[r2SCAN meta-GGA] beta-Ga₂O₃, Au at the Ga position, on the Ga site with 6 O neighbours at a mean 2.00 Å, net spin 1 μB at charge +1 and 0 μB at charge 0 (remark: such values missed their lab check): E_rel (q = +1, from the q = 0 geometry) = 0.98 eV, electron–phonon coupling strength (Huang–Rhys factor) in charge state +1, from the geometry of charge state 0 = 23, effective phonon energy ħΩ in charge state +1, along the +1/0 configuration coordinate = 36 meV, E_rel (q = 0, from the q = +1 geometry) = 1.10 eV, electron–phonon coupling strength (Huang–Rhys factor) in charge state 0, from the geometry of charge state +1 = 28, effective phonon energy ħΩ in charge state 0, along the +1/0 configuration coordinate = 33 meV
[HSE06 hybrid DFT] 4H-SiC [P63mc], interstitial Ru, net spin 1 μB at charge +1 and 0 μB at charge 0, in a metastable form at charge +1 (remark: one charge is never the lowest (negative U); such values missed their lab check): E_rel (q = +1, from the q = 0 geometry) = 0.42 eV, electron–phonon coupling strength (Huang–Rhys factor) in charge state +1, from the geometry of charge state 0 = 7.7, effective phonon energy ħΩ in charge state +1, along the +1/0 configuration coordinate = 48 meV, E_rel (q = 0, from the q = +1 geometry) = 0.48 eV, electron–phonon coupling strength (Huang–Rhys factor) in charge state 0, from the geometry of charge state +1 = 8.1, effective phonon energy ħΩ in charge state 0, along the +1/0 configuration coordinate = 53 meV
[HSE06 hybrid DFT] alpha-quartz SiO2 [P3221], B on Si's site next to interstitial Cu, net spin 1 μB at charge -1 and 0 μB at charge -2, in a metastable form at charge -1 (remark: it has rearranged away from the named sites; one charge is never the lowest (negative U); such values missed their lab check): E_rel (q = -1, from the q = -2 geometry) = 1.12 eV, electron–phonon coupling strength (Huang–Rhys factor) in charge state -1, from the geometry of charge state -2 = 41, effective phonon energy ħΩ in charge state -1, along the -1/-2 configuration coordinate = 21 meV, E_rel (q = -2, from the q = -1 geometry) = 1.14 eV, electron–phonon coupling strength (Huang–Rhys factor) in charge state -2, from the geometry of charge state -1 = 40, effective phonon energy ħΩ in charge state -2, along the -1/-2 configuration coordinate = 22 meV
[r2SCAN meta-GGA] wurtzite AlN [P63mc], S on N's site next to a vacancy of Al, net spin 2 μB at charge 0 and 1 μB at charge -1, in a metastable form at charge -1 (remark: such values missed their lab check): E_rel (q = 0, from the q = -1 geometry) = 0.58 eV, electron–phonon coupling strength (Huang–Rhys factor) in charge state 0, from the geometry of charge state -1 = 8.9, effective phonon energy ħΩ in charge state 0, along the 0/-1 configuration coordinate = 53 meV, E_rel (q = -1, from the q = 0 geometry) = 0.55 eV, electron–phonon coupling strength (Huang–Rhys factor) in charge state -1, from the geometry of charge state 0 = 8.0, effective phonon energy ħΩ in charge state -1, along the 0/-1 configuration coordinate = 56 meV
[r²SCAN with HSE06 band edges] cubic BAs, Pd at the B position (remark: unreliable, as a larger cell changes the relaxation energy greatly): structural relaxation energy after a defect of charge +1 captures an electron = 0.14 eV, mean energy of the phonons coupled to electron capture by a center of charge +1 = 46 meV
[DD-r²SCAN] InGaZnO₄ [#10], N at the O position next to a vacant Zn site, with its cations ordered, on the O site with 3 In + 1 Zn neighbours at a mean 2.12 Å, and after taking an electron on the O site with 2 Ga + 2 Zn neighbours at a mean 1.99 Å, net spin 0 μB at charge +3 and 1 μB at charge +2 (remark: it has rearranged away from the named sites; the same atoms are lower as another defect; an unsure charge correction; such values missed their lab check): E_rel (q = +3, from the q = +2 geometry) = 1.53 eV, electron–phonon coupling strength (Huang–Rhys factor) in charge state +3, from the geometry of charge state +2 = 67, effective phonon energy ħΩ in charge state +3, along the +3/+2 configuration coordinate = 20 meV, E_rel (q = +2, from the q = +3 geometry) = 1.75 eV, electron–phonon coupling strength (Huang–Rhys factor) in charge state +2, from the geometry of charge state +3 = 60, effective phonon energy ħΩ in charge state +2, along the +3/+2 configuration coordinate = 26 meV
[DD-r²SCAN] Ge-I, Pd substitutional, net spin 1 μB at charge +1 and 0 μB at charge 0 (remark: the spin is unsure; such values missed their lab check): E_rel (q = +1, from the q = 0 geometry) = 0.09 eV, electron–phonon coupling strength (Huang–Rhys factor) in charge state +1, from the geometry of charge state 0 = 13, effective phonon energy ħΩ in charge state +1, along the +1/0 configuration coordinate = 7 meV, E_rel (q = 0, from the q = +1 geometry) = 0.10 eV, electron–phonon coupling strength (Huang–Rhys factor) in charge state 0, from the geometry of charge state +1 = 11, effective phonon energy ħΩ in charge state 0, along the +1/0 configuration coordinate = 9 meV
[DD-r²SCAN] m-ZrO₂, Fe at the Zr position, net spin 4 μB at charge 0 and 5 μB at charge -1 (remark: the spin is unsure; such values missed their lab check): E_rel (q = 0, from the q = -1 geometry) = 0.87 eV, electron–phonon coupling strength (Huang–Rhys factor) in charge state 0, from the geometry of charge state -1 = 20, effective phonon energy ħΩ in charge state 0, along the 0/-1 configuration coordinate = 35 meV, E_rel (q = -1, from the q = 0 geometry) = 1.20 eV, electron–phonon coupling strength (Huang–Rhys factor) in charge state -1, from the geometry of charge state 0 = 29, effective phonon energy ħΩ in charge state -1, along the 0/-1 configuration coordinate = 36 meV
[r2SCAN meta-GGA] zinc-blende GaAs [F-43m], Pd on Ga's site, net spin 2 μB at charge -1 and 1 μB at charge -2 (remark: the spin is unsure; such values missed their lab check): E_rel (q = -1, from the q = -2 geometry) = 0.14 eV, electron–phonon coupling strength (Huang–Rhys factor) in charge state -1, from the geometry of charge state -2 = 11, effective phonon energy ħΩ in charge state -1, along the -1/-2 configuration coordinate = 12 meV, E_rel (q = -2, from the q = -1 geometry) = 0.13 eV, electron–phonon coupling strength (Huang–Rhys factor) in charge state -2, from the geometry of charge state -1 = 11, effective phonon energy ħΩ in charge state -2, along the -1/-2 configuration coordinate = 11 meV
[HISS] monoclinic HfO2 [P21/c], Ti on Hf's site next to interstitial N, net spin 0 μB at charge -1 and 1 μB at charge -2, in a metastable form at charge -1 (remark: one charge is never the lowest (negative U); such values missed their lab check): E_rel (q = -1, from the q = -2 geometry) = 1.00 eV, electron–phonon coupling strength (Huang–Rhys factor) in charge state -1, from the geometry of charge state -2 = 17, effective phonon energy ħΩ in charge state -1, along the -1/-2 configuration coordinate = 52 meV, E_rel (q = -2, from the q = -1 geometry) = 1.05 eV, electron–phonon coupling strength (Huang–Rhys factor) in charge state -2, from the geometry of charge state -1 = 19, effective phonon energy ħΩ in charge state -2, along the -1/-2 configuration coordinate = 50 meV
[HISS] beta-Si₃N₄, Ge at the Si position next to a H interstitial defect, net spin 1 μB at charge -2 and 0 μB at charge -3, in a metastable form at charge -3 (remark: it has rearranged away from the named sites; one charge is never the lowest (negative U); the pair isn't bound at some charges; such values missed their lab check): E_rel (q = -2, from the q = -3 geometry) = 1.19 eV, electron–phonon coupling strength (Huang–Rhys factor) in charge state -2, from the geometry of charge state -3 = 27, effective phonon energy ħΩ in charge state -2, along the -2/-3 configuration coordinate = 39 meV, E_rel (q = -3, from the q = -2 geometry) = 1.03 eV, electron–phonon coupling strength (Huang–Rhys factor) in charge state -3, from the geometry of charge state -2 = 20, effective phonon energy ħΩ in charge state -3, along the -2/-3 configuration coordinate = 46 meV
[HSE06 hybrid DFT] c-In₂O₃, Ga at the In position next to a vacant In site, on the In site with 6 O neighbours at a mean 2.18 Å and the In site with 6 O neighbours at a mean 2.19 Å, net spin 1 μB at charge -2 and 0 μB at charge -3, in a metastable form at charge -2 (remark: one charge is never the lowest (negative U); such values missed their lab check): E_rel (q = -2, from the q = -3 geometry) = 0.88 eV, electron–phonon coupling strength (Huang–Rhys factor) in charge state -2, from the geometry of charge state -3 = 27, effective phonon energy ħΩ in charge state -2, along the -2/-3 configuration coordinate = 28 meV, E_rel (q = -3, from the q = -2 geometry) = 1.17 eV, electron–phonon coupling strength (Huang–Rhys factor) in charge state -3, from the geometry of charge state -2 = 33, effective phonon energy ħΩ in charge state -3, along the -2/-3 configuration coordinate = 32 meV
[HSE06 hybrid DFT] alpha-Al₂O₃ [#167], As at the O position, net spin 0 μB at charge +5 and 1 μB at charge +4 (remark: it has rearranged away from the named sites; an unsure charge correction; such values missed their lab check): E_rel (q = +5, from the q = +4 geometry) = 1.26 eV, electron–phonon coupling strength (Huang–Rhys factor) in charge state +5, from the geometry of charge state +4 = 21, effective phonon energy ħΩ in charge state +5, along the +5/+4 configuration coordinate = 50 meV, E_rel (q = +4, from the q = +5 geometry) = 1.29 eV, electron–phonon coupling strength (Huang–Rhys factor) in charge state +4, from the geometry of charge state +5 = 21, effective phonon energy ħΩ in charge state +4, along the +5/+4 configuration coordinate = 52 meV
[r²SCAN+rVV10 with HSE06 band edges] stibnite (Sb₂S₃), Ta interstitial defect (remark: a lower state may be missing; unreliable, as a larger cell changes the relaxation energy greatly): Franck-Condon shift dFC for capture of a hole by a center of charge +3 = 0.82 eV
[HISS] rutile SnO2 [P42/mnm], P on O's site, net spin 1 μB at charge +4 and 0 μB at charge +3 (remark: it has rearranged away from the named sites; one charge is never the lowest (negative U); the same atoms are lower as another defect; an unsure charge correction; from an extrapolated curve; such values missed their lab check): E_rel (q = +3, from the q = +4 geometry) = 0.68 eV, electron–phonon coupling strength (Huang–Rhys factor) in charge state +3, from the geometry of charge state +4 = 16
[HSE06 hybrid DFT] HfSiO4 [I41/amd], Sb on Hf's site, net spin 1 μB at charge 0 and 0 μB at charge -1 (remark: one charge is never the lowest (negative U); such values missed their lab check): E_rel (q = 0, from the q = -1 geometry) = 1.12 eV, electron–phonon coupling strength (Huang–Rhys factor) in charge state 0, from the geometry of charge state -1 = 20, effective phonon energy ħΩ in charge state 0, along the 0/-1 configuration coordinate = 50 meV, E_rel (q = -1, from the q = 0 geometry) = 1.22 eV, electron–phonon coupling strength (Huang–Rhys factor) in charge state -1, from the geometry of charge state 0 = 22, effective phonon energy ħΩ in charge state -1, along the 0/-1 configuration coordinate = 49 meV